Computed values

Q: What does HSE06 ΔSCF on r2SCAN geometries give for a Ga atom (with a share of the trapped electrons; neighbours O at 1.93, 1.94 and 2.00 Å; nearest metal In at 2.63 Å; 1.86 Å from the defect) at an O vacancy (charge 0; the missing O was bonded to 1 In and 2 Ga; nearest metals Ga at 1.9 Å, In at 2.2 Å, Ga at 3.0 Å, In at 3.0 Å and Zn at 3.5 Å) in amorphous InGaZnO4 (remark: not checked against measurements; a learned potential made the glass; includes a lasting rearrangement of the glass)?
A: The core-level Ga 2p binding-energy shift (relative to its element's mean in the defect-free film) is -0.16 eV.

Q: What does LAK ΔSCF on r2SCAN geometries give for a Ga atom (with a share of the trapped electrons; neighbours O at 1.85, 2.01 and 2.08 Å; nearest metal Zn at 2.57 Å; 1.59 Å from the defect) at an O vacancy holding one H (charge -1; as H on metal; the missing O was bonded to 1 In, 1 Ga and 1 Zn; nearest metals Zn at 1.5 Å, Ga at 1.6 Å, In at 2.4 Å, Ga at 3.1 Å and Zn at 3.3 Å) in In-Ga-Zn oxide (amorphous, 1:3:2 metal atomic ratio) (remark: not checked against measurements; a learned potential made the glass; the structure isn't a minimum in HSE06; metals trap two of the electrons, and in HSE06 such forms are almost never as stable as charge +1; without the cell's charged background, about 0.2 eV higher per unit of positive charge)?
A: The core-level Ga 2p binding-energy shift (relative to its element's mean in the defect-free film) is -0.49 eV.

Q: What does HSE06 ΔSCF on r2SCAN geometries give for the nearest metal to an H on metal at interstitial H (charge -1) in amorphous In-Ga oxide (In:Ga = 1:2) (remark: not checked against measurements; a learned potential made the glass; without the cell's charged background, about 0.2 eV higher per unit of positive charge; some sites include a lasting rearrangement of the glass; most sites probably have a lower form)?
A: The core-level Ga 2p binding-energy shift (relative to its element's mean in the defect-free film, mean over 4 sites where that is Ga) is -0.41 eV, the core-level Ga 2p binding-energy shift (relative to its element's mean in the defect-free film, lowest of 4 sites where that is Ga) is -0.61 eV, the core-level Ga 2p binding-energy shift (relative to its element's mean in the defect-free film, highest of 4 sites where that is Ga) is -0.03 eV, the core-level In 3d binding-energy shift (relative to its element's mean in the defect-free film, mean over 4 sites where that is In) is -0.22 eV, the core-level In 3d binding-energy shift (relative to its element's mean in the defect-free film, lowest of 4 sites where that is In) is -0.74 eV and the core-level In 3d binding-energy shift (relative to its element's mean in the defect-free film, highest of 4 sites where that is In) is 0.29 eV.

Task: estimate the r2SCAN ΔSCF result for a Ga atom (with a share of the trapped electrons; neighbours O at 1.88, 1.91 and 1.95 Å; nearest metal Ga at 2.44 Å; 3.81 Å from the defect) at interstitial H (charge -1; as a hydroxyl; nearest metals Ga at 2.4 Å, Ga at 2.5 Å, Ga at 2.5 Å, Ga at 2.6 Å and Ga at 2.7 Å) in Ga2O3 with an amorphous structure (remark: not checked against measurements; a learned potential made the glass; metals trap two of the electrons, and in HSE06 such forms are almost never as stable as charge +1; includes a lasting rearrangement of the glass; without the cell's charged background, about 0.2 eV higher per unit of positive charge).
Answer: core-level Ga 2p binding-energy shift (relative to its element's mean in the defect-free film) -0.30 eV